First-principles data

1. CoFe, (110) film, about 10 Å thick: r²SCAN work function φ 4.90 eV
2. CoNiSi$_{4}$ in P4/mmm, (101) slab, 9.2 Å slab: GGA-PBEsol work function φ 5.07 eV
3. tetragonal WSi$_{2}$, (110) slab, 9.1 Å slab: DFT-LDA work function φ 4.47 eV [measured: WSi2 (I4/mmm): work function = 4.7 eV (approximate mid-value of reported values)]
4. β-Sn in I4$_{1}$/amd, (110) slab, 8.2 Å slab: GGA-PBEsol work function φ 4.42 eV [measured: Sn (β, tetragonal, I41/amd): work function = 4.38 eV (photoelectric)]